Computed values

r2SCAN predicts that GaNH₂F₂ (Pnma) has a density-of-states mass of the electrons of 0.50 mₑ, a density-of-states mass of the holes of 3.04 mₑ, an electrons' least distance to the next band, among the states near their edge of 1.27 eV, an electron mass in the lightest direction of 0.43 mₑ, an electron mass in the heaviest direction of 0.58 mₑ and a distance from the electrons' edge to the other spin's of 0.00 eV.

HSEsol predicts that CdCN₂ (R3̄m) has a calculated least direct gap of 3.67 eV, a calculated band gap with spin-orbit coupling of 3.59 eV, a density of 4.91 g/cm³ and an energy above competing phases of 62 meV/atom.

r2SCAN gives SrLi₂S₂ (Pnma) a bulk modulus of 47 GPa.

r2SCAN+rVV10 predicts that Ir₆Ba₄O₁₉ (I23) has a formation energy of -1.61 eV/atom.

r2SCAN gives ZrW3Zn (P4mm) a formation energy of -0.07 eV/atom.

r2SCAN predicts that IrNb₄B₄ (Immm) has a density of 9.54 g/cm³, an energy above competing phases of 54 meV/atom, a cohesive energy of 7.17 eV/atom and a states at Fermi level of 0.47 per eV per atom.

HSE06 predicts that CsErO2 (P63/mmc) (remark: 4f levels left out) has a calculated least direct gap of 4.44 eV and a calculated band gap with spin-orbit coupling of 4.13 eV.

r2SCAN gives TbNdCs₂Te₄ (P2/c) a density of 5.46 g/cm³ and an energy above competing phases of 2 meV/atom.

r2SCAN gives V₈Sn₂PaGdO₂₈ (P1̄) (remark: the magnetic order is undecided) a largest atomic moment of 6.85 μB, a magnetisation of 0.12 T and a lead of parallel spins over the best other order of 0.0 meV per magnetic atom.

HSE06 gives Zn₆Rb₂O₇ (Pnnm) a calculated band gap of 2.62 eV.

r2SCAN gives AlYSr₂Li₄SiN₆ (Cm) a formation energy of -1.10 eV/atom.

r2SCAN gives NiYbGe(101) (Pnma) an adsorption energy of whole CH4 in r2SCAN of -0.23 eV.

r2SCAN gives Hg₂Ag₂SiSeS₄ (P2₁) a density of 5.98 g/cm³, an energy above competing phases of 16 meV/atom and a cohesive energy of 2.93 eV/atom.

r2SCAN gives Hf₅Si₃ (P6₃/mcm) a bulk modulus of 147 GPa.

r2SCAN predicts that AgPt₆Hf (R3̄m) has a density of 19.05 g/cm³, an energy above competing phases of 28 meV/atom, a cohesive energy of 6.00 eV/atom and a states at Fermi level of 0.91 per eV per atom.

r2SCAN, against HSE06's band edges gives F on O's site in K2PbO2 (P-1) a dopant donor level below the conduction-band bottom of 1.23 eV and a defect's deepest level, from the nearer band edge of 1.23 eV.

HSE06 gives BeMgAsN₃ (Cc) a calculated band gap of 4.97 eV.

r2SCAN predicts that Zr3Al6Ge (Cmmm) has a mean energy of a set of vacancies of 1.81 eV.

r2SCAN+U gives V₂NiCa₂O₉ (P2₁/m) a volume of 12.4 Å³/atom.

PBEsol gives W₂NbB(061) (Cmcm) a work function of 5.00 eV.

r2SCAN gives Ta₂TiLu₂Si₄ (P2₁) a calculated band gap of 0.00 eV.

r2SCAN gives Rh₃TlO₆ (Cmmm) a shear modulus of 76 GPa and a Young's modulus of 204 GPa.

PBEsol gives TlW₆Ta₁₃ (P4/nmm) a calculated band gap of 0.00 eV.

r2SCAN+rVV10 predicts that a silver interstitial defect (Agᵢ) in Sn₄Se₃S₅ (P3m1) has a volume that one added Ag atom takes up of 45.7 Å³ and a change of the cell's net moment with one Ag atom added of 0.00 μB.

r2SCAN predicts that OsHoSr₂O₆ (I4/m) (remark: 4f levels left out) has a calculated band gap of 0.98 eV.

HSE06 gives Na₄B₃H₁₂Br (P2/c) a calculated band gap of 7.05 eV.

r2SCAN+rVV10 predicts that the (102) surface of ZnGa2GeAs4 (I-42m) has a surface energy of 0.87 J/m2.

r2SCAN predicts that the (112) surface of TiWAl2 (I4/mmm) has a work function of 4.57 eV.

r2SCAN predicts that La₄O₄TeSe (P4/mmm) has a volume of 21.6 Å³/atom.

r2SCAN gives Rb2Ti6O6N3 (P-31m) a net magnetic moment of 0.00 μB/atom.

r2SCAN gives ZnCsPH₄Br₄ (Pnma) a calculated least direct gap of 4.48 eV.

B3LYP gives TiAlBi₅Si₅O₂₁ (P1) a volume of 13.7 Å³/atom.